Simulation summary

Calculations on a C atom (bonded to 3 H and C) of intact adsorbed RuCpEt(CO)2 on O-precovered Ru(0001) (0.25 ML, hcp sites, 2×2) (coverage = 0.99/nm2) with RPBE ΔSCF on r2SCAN+rVV10 geometries (remark: not checked against measurements; at best metastable, as a reacted form is lower; the hole is probably overscreened in this small cell) yield a core-level C 1s binding-energy shift (relative to C bonded to 3 H and C in gaseous RuCpEt(CO)2, after adding the adsorbate-free surface's work function) of -0.35 eV.
With rev-vdW-DF2 on r2SCAN+rVV10 geometries, we obtain for the reaction Si-CH3 + CH3OH → Si-OCH3 + CH4 of one molecule with one Si-CH3 bond in amorphous hydrogenated silicon carbonitride (a-SiCN:H) containing 39 at.% hydrogen (Si₃₆N₂₂C₂₈H₅₄ model) (attack at the Si of one SiN2C2 unit, 1.87 Å bond picked for low saddle-point energy, leaving C attached to 3 H and 1 Si at 109°, 110° and 114° to this bond) (remark: the same calculation in r2SCAN+rVV10 missed its lab check on reaction energies; the glass is a bond-switching model) a reaction energy (from the free gas and the empty glass, with the by-product removed to the gas, negative if favourable) of -1.46 eV.
Calculations on a zinc divacancy (v_{Zn}–v_{Zn}) in indium gallium zinc oxide in P2/m, #10 (chemically ordered cations, lowest-energy relaxed structure in each charge state) with r²SCAN (remark: the pair may not be bound; the supercell may bias an open shell's anisotropy; not checked against measurements) yield a slope of the formation energy with tensile biaxial strain in the (001) plane (charge -3, Fermi level at the valence band top) of -195 meV/% and a slope of the formation energy with tensile strain under uniaxial stress along [100] (charge -3, Fermi level at the valence band top) of -42 meV/%.
Calculations on the reaction O-H* + Ru(dmbd)(CO)3 → O-Ru(CO)3(dmbd·H)* (Ru(dmbd)(CO)3 = tricarbonyl(2,3-dimethylbutadiene)ruthenium) at a full inhibitor layer of (dimethylamino)trimethylsilane (bound by SiMe3(NMe2) + H* → SiC3H9* + C2H7N; 2.8 per nm²) on a-SiO₂ slab with 4.1 surface OH per nm² (1.45 nm² surface unit cell) with optB88-vdW//r2SCAN+rVV10 (remark: not checked against measurements; a higher saddle may lie on the way; one patch of a glass that a learned potential made; the slab has a lower form) yield a transition-state energy (relative to the separated reactants) of 2.84 eV and an activation barrier (from the adsorbed state) of 3.61 eV.
Calculations on the reaction Al(C2H5)3Cl* + Ti(N(CH3)2)2Cl* → Ti(N(CH3)2)2(C2H5)Cl* + Al(C2H5)2Cl* on Al-terminated γ-TiAl(110) with harmonic transition-state theory on rev-vdW-DF2 (remark: this method missed its lab check on barriers; DFT didn't follow the whole path) yield a log10 of the forward rate constant in s⁻¹ (200 °C, per site at unit coverages) of -0.2, a log10 of the forward rate constant in s⁻¹ (300 °C, per site at unit coverages) of 2.0, a log10 of the forward rate constant in s⁻¹ (400 °C, per site at unit coverages) of 3.5 and a log10 of the backward rate constant in s⁻¹ (300 °C, per site at unit coverages) of 1.6.
With LAK ΔSCF on r2SCAN geometries, we obtain for the nearest metal to an H on metal at an O vacancy holding two H (charge 0) in amorphous In2O3 (remark: not checked against measurements; a learned potential made the glass; some sites aren't minima in HSE06; some sites include a lasting rearrangement of the glass) a core-level In 3d binding-energy shift (relative to its element's mean in the defect-free film, mean over 8 sites where that is In) of 0.20 eV, a core-level In 3d binding-energy shift (relative to its element's mean in the defect-free film, lowest of 8 sites where that is In) of -0.32 eV, a core-level In 3d binding-energy shift (relative to its element's mean in the defect-free film, highest of 8 sites where that is In) of 0.57 eV and a scatter (1σ) of the core-level In 3d binding-energy shift (over 8 sites where that is In) of 0.29 eV.
Calculations on gaseous PdO2 (name: palladium dioxide) with ωB97M-V without VV10//ωB97X-D3(BJ) (remark: a ground state's spin is unsure; spin-contaminated) yield a dipole moment of 1.04 D.
With LC-ωPBE-D3(BJ)/SMD//B3LYP-D4, we obtain for the HF-aided reaction of liquid water with SiH(SiH₃)₂-Cl (a cluster model of silicon after a halogen etch) that breaks the Si-Cl bond (with 3 extra explicit water molecules and 1 M etchant, via an associative route) (remark: this method missed its lab check; the change with temperature is unreliable; rough, as its top isn't a saddle) a log10 of the Eyring rate per bond in s⁻¹ (80 °C, 1 mol/L of etchant) of 6.0.
Calculations on phosphorus on the oxygen site (P_{O}) in cubic yttrium sesquioxide in Ia3̄, #206 with HSE yield a distance from the P atom to its nearest neighbour, O (charge +5) of 1.59 Å, a displacement of the P atom from the lattice site (charge +5) of 2.36 Å, a distance from the P atom to its nearest neighbour, O (charge +1) of 1.76 Å, a displacement of the P atom from the lattice site (charge +1) of 1.46 Å, a distance from the P atom to its nearest neighbour, Y (charge -1) of 2.49 Å and a displacement of the P atom from the lattice site (charge -1) of 0.58 Å.
Calculations on an O atom (bonded to 3 Ga at 1.82 to 1.97 Å) in amorphous Ga2O3 (defect-free, quenched sample 3) with LAK on r2SCAN geometries (remark: such values missed their lab check; a learned potential made the glass) yield a quadrupole coupling C_Q of ¹⁷O of 4.85 MHz.
With r²SCAN, we obtain for a Zn atom (bonded to 3 O; to 4 O without the defect; 1.65 Å from the defect) at an O vacancy (charge 0; the missing O was bonded to 2 In and 2 Zn; nearest metals Zn at 1.7 Å, In at 1.8 Å, In at 2.5 Å, Zn at 2.6 Å and Zn at 3.5 Å) in amorphous In-Ga-Zn-O (In:Ga:Zn = 1:1:2) (remark: such values missed their lab check; a learned potential made the glass) a quadrupole coupling C_Q of ⁶⁷Zn of -16.2 MHz and a field-gradient asymmetry η of 0.26.
Calculations on the addition of H₂O to aqueous [SbCl(OH)₂] with loss of H⁺ to form [SbCl(OH)₃]⁻ with r2SCAN-D4/SMD//B3LYP-D4 with 12 explicit outer waters (remark: the same calculation in ωB97M-V/SMD missed its lab check; the method's mean absolute error on like measurements is 2.6 log units) yield a pKa at 25 °C of 1.0.
With r2SCAN+rVV10//rev-vdW-DF2, we obtain for the bond scission of adsorbed BCl₂ that gives BCl* and Cl* on molybdenum (110) (remark: not checked against measurements) a reaction energy (each species adsorbed separately) of -1.24 eV.
With ωB97M-V/SMD//B3LYP-D4 with no outer waters and a literature proton hydration energy, we obtain for the aqueous equilibrium [WO3(OH)]⁻ + Cl⁻ + H2O + H⁺ ⇌ [WO2Cl(OH)2(H2O)]⁻ (remark: not checked against measurements, and ωB97M-V/SMD's mean absolute error on binding constants is 8.1 log units) a log10 of the equilibrium constant at 25 °C of 4.4 and a standard Gibbs energy of reaction at 25 °C of -25.1 kJ/mol.
With rev-vdW-DF2 on r2SCAN+rVV10 geometries, we obtain for single Bi atom on free-standing monolayer 1H-WSe₂ with one Se of the top layer substituted by O (remark: not checked against measurements; assumes that the spin changes freely) a barrier to pass through the sheet from where it lands (from above) of 5.90 eV and a barrier to pass through the sheet from where it lands (from below) of 5.74 eV.
Calculations on an O atom (bonded to 2 In and 1 Zn; 3.15 Å from the defect) at an O vacancy (charge +2; the missing O was bonded to 1 In, 1 Ga and 2 Zn; nearest metals Zn at 2.3 Å, In at 2.7 Å, Zn at 2.7 Å, Ga at 2.9 Å and Ga at 3.3 Å) in amorphous In-Ga-Zn-O (In:Ga:Zn = 3:1:2) with r²SCAN (remark: such values missed their lab check; a learned potential made the glass) yield a quadrupole coupling C_Q of ¹⁷O of 4.58 MHz and a field-gradient asymmetry η of 0.44.
With ωB97M-V//ωB97X-D3(BJ), we obtain for the loss of O⁻ from ScOF on gas-phase electron attachment to leave neutral ScF (remark: not checked against measurements; spin-contaminated) a thermochemical threshold energy at 0 K of 5.10 eV.
Calculations on bare Ir(111) with PBEsol on r2SCAN+rVV10 geometries yield a work function of 5.64 eV.
Calculations on perovskite SrTiO₃ with 2 In substituting for Ti and 1 O vacancy per 4 formula units (energetically most favorable arrangement found, stress-free monoclinic cell (Cm)) with r2SCAN+rVV10 (remark: not checked against measurements) yield a largest displacement of O from its ideal site of 0.77 Å.
Calculations on CH₂CHCHCHO* + O* -> CH₂CHCHCO* + OH* on Rh (211) with rev-vdW-DF2 (remark: this method missed its lab check) yield an activation barrier from the separately adsorbed reactants of 1.51 eV.
With B2GP-PLYP-D3(BJ)//ωB97X-D3(BJ), we obtain for the gas-phase dissociative ionization e⁻ + InCl3(PMe3) → InCl3 + PMe3⁺ + 2 e⁻ (remark: not checked against measurements) a thermochemical threshold energy at 0 K of 9.31 eV.
Calculations on near-interface regular oxygen atom, a-Al₂O₃ on a-InGa₃Zn₂O₈ (3.0 Å into the amorphous Al2O3 from interface 1, total charge +1, reaction: O-H → H on another O, sought towards the channel's middle) with r²SCAN (remark: one path at one site in one model; not checked against measurements) yield a forward barrier of 0.61 eV, a reverse barrier of 0.33 eV and a reaction energy (final less initial state) of 0.29 eV.
With DD-RSH-CAM, we obtain for B on Hf's site in HfO2 in Pca21 (remark: this method missed its lab check) a transition level above valence band (+1/-1) of 1.95 eV and a transition level below conduction band (+1/-1) of 5.15 eV.
Calculations on Si on N's site in β-Si3N4 in P63/m (in its lowest form at each charge) with DD-r2SCAN (remark: not checked against measurements) yield a relaxation volume (charge +1, Fermi level at the valence band top) of 15.3 Å³, a relaxation volume (charge +1, Fermi level at the conduction band bottom) of 17.6 Å³, a slope of the formation energy with tensile biaxial strain in the (001) plane (charge +1, Fermi level at the valence band top) of -695 meV/% and a slope of the formation energy with tensile strain under uniaxial stress along [100] (charge +1, Fermi level at the valence band top) of -200 meV/%.
Calculations on gaseous Hf(CF3)(OMe)2 (name: dimethoxo(trifluoromethyl)hafnium) with ωB97M-V//ωB97X-D3(BJ) (remark: not checked against measurements) yield an adiabatic electron affinity of 0.80 eV.
Calculations on an F atom (bonded to Ta; one of 4 alike) of intact adsorbed TaF5 on amorphous Al₂O₃ surface with OH at an areal density of 7.2 nm⁻² (coverage = 0.90/nm2) with HSE06 ΔSCF on r2SCAN+rVV10 geometries (remark: its lab check passed, but had no case like this; one small patch, and a learned potential made the glass; the surface is metastable, as it has a lower form; a bond of the surface opens) yield a core-level F 1s binding energy (from the vacuum level of the adsorbate-free surface, calibrated to one measured line) of 689.51 eV.
With DD-RSH-CAM, we obtain for interstitial F in anatase TiO2 in I41/amd (remark: a lower state may be missing; the carriers may be the host's own; a charge may not be stable; the guest may have taken a host atom's site; this method missed its lab check) a transition level above valence band (+3/+2) of 1.24 eV and a transition level below conduction band (+3/+2) of 3.42 eV.
Calculations on the ligand transfer Cl* + Zn(C2H5)2 → C2H5* + ZnCl(C2H5), which hands C2H5 to a top Co atom (originally bonded to 5 Cl) on (101̄4) CoCl₂ (surface unit cell of 1.49 nm²) with HSE06-D3(BJ)//r2SCAN+rVV10 (remark: r2SCAN+rVV10 missed its lab check on barriers; a lower path may exist; a spin crossing wasn't calculated; its electronic state is in doubt) yield a reverse barrier (from the adsorbed products) of -0.41 eV and an overall barrier (largest rise from any state to a later one, desorption included) of 2.61 eV.
Calculations on Se_S defect in a free-standing GaS monolayer with rev-vdW-DF2 (remark: a lower bound, as the guest's own compounds aren't counted; not checked against measurements) yield a formation energy when neutral (Ga-rich, with Se from solid Se) of -1.03 eV and a formation energy when neutral (S-rich, with Se from solid Se) of 0.25 eV.
Calculations on the gas-phase dissociative electron attachment e⁻ + Mg(NEt2)(OH) → Mg(OH)⁻ + NEt2 with PBE0-D3(BJ)//ωB97X-D3(BJ) (remark: not checked against measurements) yield a thermochemical threshold energy at 0 K of 1.69 eV.
With LDA, we obtain for tetragonal (P42/nmc) Hf0.5Zr0.5O2 (clamped to the polar phase's (001) plane at -2% biaxial strain, in its own lowest orientation, one quasi-random Hf16Zr16O64 cell) (remark: not checked against measurements) a shortest edge of the pseudocubic cell of 4.897 Å, a middle edge of the pseudocubic cell of 5.094 Å and a longest edge of the pseudocubic cell of 5.125 Å.
Calculations on the surface reaction NH₂(ads) + O(ads) → NH(ads) + OH(ads) on N/Ti-terminated TiN(100) with optB88-vdW//rev-vdW-DF2 (remark: the same calculation in rev-vdW-DF2 missed its lab check) yield an activation barrier from the separately adsorbed reactants of 0.68 eV.